{"compound": "adsorbed H₂O on Al/Sc-terminated Al₃Sc(111)", "method": "rev-vdW-DF2", "shortest adsorbate-to-substrate O–Sc bond distance [angstrom]": 2.30, "adsorbate O–H bond length [angstrom]": 0.98}